{"formula": "gas-phase reaction MoO2Cl2 + CH3C(O)OH → MoO2(CH3C(O)O)Cl + HCl", "xc": "PBE0-D3(BJ)//ωB97X-D3(BJ)", "remark": "the same calculation in ωB97M-V missed its lab check on transition metals' reaction enthalpies", "heat of reaction ΔH at 298 K [kJ mol⁻¹]": 13.2}
{"formula": "bimolecular gas-phase exchange HfI4 + Zn(C2H5)2 → Hf(C2H5)I3 + Zn(C2H5)I", "xc": "PW6B95-D3(BJ) on a saddle from the learned potential OrbMol-v2", "remark": "not checked against measurements; DFT didn't confirm this saddle", "singlet TS electronic energy with respect to the isolated reactants [kJ mol⁻¹]": -51.2}
{"formula": "4H-carborundum", "sg": "P63mc, no. 186", "case": "silicon-site platinum (Pt_Si), 4H polytype, charge -2, spin 1, on the hexagonal site of Si, about C3v symmetry, nucleus: C with 4 Si at 1.86 to 1.90 Å, 4.78 Å from the atom with the most spin, mean of 3 alike", "xc": "r2SCAN on HSE06 geometries", "remark": "the ground state is unsure; in a test radical the isotropic part was over 25% off the all-electron value", "¹³C Fermi contact term a [MHz]": 2.06, "axial component b of the carbon-13 hyperfine tensor (A∥ = a + 2b) [MHz]": 0.29}
{"formula": "clean InN(10-10)", "case": "reaction N2H4(g) → NH2* + NH2* (dissociative adsorption; NH2 goes to the N atom and NH2 to the In atom) at two bonded surface atoms (bare In and bare N), 1.61 nm² cell", "xc": "r2SCAN+rVV10", "Bader charge of reacting In (TS) [e]": 1.58}
{"formula": "the reaction Hf(NH2)Cl* → Hf(NH)Cl* + H* on HfN(100)", "xc": "non-spin-polarized r2SCAN+rVV10//rev-vdW-DF2 in VASP", "remark": "the same calculation in rev-vdW-DF2 missed its lab check; these minima needn't be the lowest", "ΔE‡_fwd relative to the local minimum adjoining the TS on the reactant side [eV]": 0.824, "intrinsic reverse barrier from the local minimum adjoining the transition state on the product side [eV]": 1.752}
{"formula": "thermal ALD of TiSi2 on Si-terminated C49-TiSi2(021) (axes a < c < b) from Ti(N(CH3)2)2Cl2, then Si2Cl6, then H2", "case": "doses: 10 Pa for 2 s then 100 Pa for 10 s then 100 Pa for 10 s, with 5 s purges", "xc": "a mean-field microkinetic model on rev-vdW-DF2 (worse than guessing on published processes)", "remark": "this model missed its lab check; growth from the precursor alone may be false; the model has no sink for the precursor's carbon, so any that stays limits growth; no growth of TiSi2, with solid TiN favoured; that may be false, as this functional puts deposition too far uphill; the precursor alone deposits more if its residues can form a compound", "net growth per cycle (GPC) of Si at 300 °C [atoms/nm²]": 0.094, "net growth per cycle (GPC) of Ti at 300 °C [atoms/nm²]": 0.097}
{"formula": "ZrO2 in the antipolar Pbca structure, dual-substituted on the cation sublattice with 3.12% Sr and 6.25% Ta", "case": "stress-free, one quasi-random Zr29Ta2SrO64 cell", "xc": "r2SCAN+rVV10", "remark": "not checked against measurements", "total energy relative to the ferroelectric orthorhombic phase (Pca21) [meV per formula unit]": -14.7}
{"formula": "interstitial H in amorphous In-Si oxide (In:Si = 14:1)", "case": "152-atom sample no. 4, Fermi level at the conduction band minimum, against ½H2", "xc": "DD-PBE0", "remark": "a learned potential made the glass; not checked against measurements; includes a lasting rearrangement of the glass", "formation energy at the energetically preferred site for a hydroxyl beside a pair of trapped electrons, net charge -1 [eV]": 0.15}
{"formula": "gaseous MnH(CO)", "case": "name: carbonylhydridomanganese", "xc": "G0W0@ωB97X-D3(BJ)//ωB97X-D3(BJ)", "remark": "not checked against measurements", "electron binding energy of occupied level 7, numbered downward from the highest with degenerate levels taken together [eV]": 11.9, "electron binding energy of occupied level 8, numbered downward from the highest with degenerate levels taken together [eV]": 15.2, "electron binding energy of occupied level 9, numbered downward from the highest with degenerate levels taken together [eV]": 15.6, "electron binding energy of occupied level 10, numbered downward from the highest with degenerate levels taken together [eV]": 15.6, "electron binding energy of occupied level 11, numbered downward from the highest with degenerate levels taken together [eV]": 15.8, "electron binding energy of occupied level 12, numbered downward from the highest with degenerate levels taken together [eV]": 18.9}
{"formula": "monoclinic hafnium dioxide", "sg": "P21/c, no. 14", "case": "pair made of hafnium-site tantalum and oxygen-site nitrogen (Ta_Hf–N_O), on the O site with 4 Hf neighbours at a mean 2.20 Å, net spin 1 μB at charge +1 and 0 μB at charge 0, in a metastable form at charge +1", "xc": "r²SCAN", "remark": "one charge is never the lowest (negative U)", "offset ΔQ of the potential energy curve minima for charge states +1 and 0 [amu^½ Å]": 2.98, "maximum atomic displacement between charge states +1 and 0 [Å]": 0.14}
{"formula": "saddle point for the gas-phase BBr3 + BCl3 → BBr2Cl + BBrCl2 ligand-exchange reaction", "case": "singlet path, step 1 of 2", "xc": "ωB97X-D3(BJ)", "imaginary frequency ν‡ (absolute value) [cm-1]": 244, "Σq_Hirshfeld (atoms of reactant 1) [e]": -0.03}
{"formula": "α-cristobalite SiO2(101) with 4.9 single silanols per nm²", "case": "Cl atom (in Cl2Hf; bonded to Hf; accepting an H bond from O; one of 2 alike) of the adsorbed product of the step O-HfCl3* + H → O-HfCl2* + HCl (earlier: HfCl4 binds at O-H and loses Cl as HCl), coverage 0.61 per nm²", "xc": "r2SCAN+rVV10", "remark": "the product may have lower forms", "r(Cl-Hf) [Å]": 2.41, "length of the hydrogen bond accepted from oxygen, measured between H and the acceptor [Å]": 2.28, "perpendicular height above the outermost heavy atom of the adsorbate-free substrate [Å]": 1.5}
{"formula": "amorphous In-Ga-Zn-O (In:Ga:Zn = 10:1:1)", "case": "O atom (neighbours Zn at 2.05 Å (which has 4 O), In at 2.21 Å (5 O), In at 2.22 Å (5 O), In at 2.27 Å (5 O); 1.64 Å from the defect) at an O vacancy (charge +2; the missing O was bonded to 2 In and 1 Zn; nearest metals Zn at 1.9 Å, In at 2.2 Å, In at 2.3 Å, In at 3.2 Å and In at 3.5 Å), 1 eV broadening, energy scale calibrated to ZnO's measured peak", "xc": "LAK with a full core hole on r2SCAN geometries", "remark": "not checked against measurements; a learned potential made the glass", "O K-edge absorption intensity at the top of peak 1 of 2 (as a cross section) [Mb]": 1.16, "O K-edge XAS peak cross-section (peak 2 of 2) [Mb]": 0.74}
{"formula": "amorphous In-Zn mixed oxide with a molar In-to-Zn ratio of 5:1", "case": "O atom (neighbours In at 2.05 Å (which has 5 O), In at 2.06 Å (5 O), In at 2.13 Å (6 O)), defect-free, quenched sample 3, 1 eV broadening, energy scale calibrated to ZnO's measured peak", "xc": "LAK with a full core hole on r2SCAN geometries", "remark": "such values missed their lab check; a learned potential made the glass", "leading-edge position of the O K-edge XAS at σ_abs = 0.25 Mb [eV]": 530.96, "O K-edge XAS centroid (528–548 eV) [eV]": 538.60, "position of the 1st of 3 absorption peaks at the O K edge [eV]": 533.1, "energy of the 2nd of 3 peaks in the O K-edge XANES [eV]": 534.9, "photon energy at the 3rd of 3 O K-edge absorption maxima [eV]": 545.8}
{"formula": "aqueous-phase Zr–O bond scission by HF + H3O⁺ in the ZrO2 model cluster Zr(OH)2F-OZr(OH)3", "case": "3 further explicit waters, etchant at 1 mol/L, its parts already together, a path on which the metal first binds the new group", "xc": "r2SCAN-D4/SMD//B3LYP-D4", "remark": "this method missed its lab check; includes the metal's uptake of water; the metal may hold too few waters; forms with a further bridge, which can be much lower, were left out", "ΔG(separated reactants → reactant complex) at 25 °C [kJ mol⁻¹]": -125.2, "TS2 free energy vs. free reactants (2 H transfers, 25 °C) [kJ mol⁻¹]": -129.1, "G(TS3, Zr-O breaking) − ΣG(isolated reactants) at 25 °C [kJ mol⁻¹]": -115.8}
{"formula": "reaction Ni(CO)4* → Ni(CO)3* + CO* on Ni-terminated δ-Ni2Si(100) (axes b < a < c) precovered with 22.9 Ni per nm²", "case": "1.05 nm² cell", "xc": "harmonic transition-state theory on RPBE//rev-vdW-DF2", "remark": "may be too fast, as any rise to the separated fragments isn't counted", "log10 of the reaction probability per incident gas molecule at 300 °C": 0.0}
{"formula": "sapphire (aluminium oxide)", "case": "pair made of an aluminum vacancy and aluminum-site zinc (V_Al–Zn_Al), charge -2, spin 1, about C1 symmetry", "xc": "PBEsol on HSE06 geometries", "total spin population on the Al atoms [electrons]": -0.01, "total spin population on the O atoms [electrons]": 1.95, "total spin population on the Zn atoms [electrons]": 0.06}
{"formula": "polar Pca2₁ Hf0.75Zr0.25O2 containing Sc on 6.25% of cation sites together with compensating O-site vacancies on 1.56% of O sites", "case": "stress-free, one quasi-random Hf23Zr7Sc2O63 cell, uniform polarization reversal with oxygen crossing the cation planes, through Pbcm", "xc": "r²SCAN", "remark": "the same calculation in r2SCAN+rVV10 missed its lab check; real films switch at far lower fields", "homogeneous-switching coercive field from the path's steepest slope, forward [MV/cm]": 18.4, "ideal coercive field from the steepest point of the switching energy profile, backward [MV/cm]": 18.3}
{"formula": "A-type lanthanum(III) oxide", "case": "pair made of an oxygen self-interstitial and lanthanum-site hafnium (O_i–Hf_La), in its lowest form at each charge", "xc": "r²SCAN", "remark": "not checked against measurements", "lowest principal value of the defect elastic dipole, q = +1, Fermi energy at the valence-band maximum (expansion positive) [eV]": -4.7, "middle eigenvalue of the elastic dipole tensor, charge state +1, E_F at the valence band maximum (positive for lattice expansion) [eV]": -1.7, "highest principal component of the elastic dipole tensor, P_max (charge state +1, Fermi level at the valence band maximum, positive for expansion of the host) [eV]": 8.2}
{"formula": "bare Mo(110)", "case": "ordered monolayer of the phosphonic acid C7H9O3P (R-PO(OH)2 → RPO3H* + ½ H2, R = benzyl), 3.58 molecules per nm², 1 per cell", "xc": "optB88-vdW on rev-vdW-DF2 geometries", "remark": "this kind of calculation missed its lab check; such changes were mostly too negative; noisy by about 0.05 eV", "change in work function after coating (Δφ) [eV]": -2.16}
{"formula": "transition state in the aqueous cleavage of the Si-C bond of Si(OH)3-CH3 (a cluster model of a low-k organosilicate) by water", "case": "2 further explicit waters, in pure water, direct path with no adduct; at this point: Si-O forms, Si-C breaks and 3 H transfers", "xc": "ωB97M-V/SMD//B3LYP-D4", "WBI(Si–C_leaving)": 0.44, "IAO-derived charge of the silicon center [e]": 1.83, "net atomic charge of the leaving C from IAO population analysis [e]": -0.91, "Si-O Wiberg bond order (forming bond)": 0.56}
{"formula": "diffusion of the Ru vacancy along the coincidence interface of RuAl(110) with O-terminated α-quartz SiO2(0001)", "case": "matched at 10:6 surface cells, rotated by 0°, SiO2 strained by 1.1% and -1%", "xc": "PBEsol", "remark": "the same calculation in r2SCAN missed its lab check; an idealized interface; not relaxed in its magnetic state; may depend on the cell's width; the interface was relaxed in a higher electronic state", "migration barrier along [1-10] [eV]": 2.80, "minimum migration barrier over directions, relative to the bulk value [eV]": 0.61, "migration barrier in the easiest direction minus the bulk's, plus the segregation energy [eV]": -2.02}
{"formula": "SiMe3Cl adsorbed on GaAs(110), with one OH on each top Ga and one H on each top As", "case": "coverage 0.74 per nm², intact", "xc": "HSE06-D3//r2SCAN+rVV10", "remark": "not checked against measurements; the surface is metastable, as it has a lower form; at best metastable, as a reacted form is lower in r2SCAN+rVV10", "adsorption energy, negative when adsorption is favourable [eV]": -0.58}
{"formula": "gas-phase dissociative electron attachment e⁻ + CoCp(CO)(NCMe) → CoCp(NCMe)⁻ + CO", "case": "NCMe: acetonitrile", "xc": "B2GP-PLYP-D3(BJ)//ωB97X-D3(BJ)", "remark": "not checked against measurements; a ground state's spin is unsure; spin-contaminated", "reaction threshold energy from thermochemistry at 0 K [eV]": 0.96}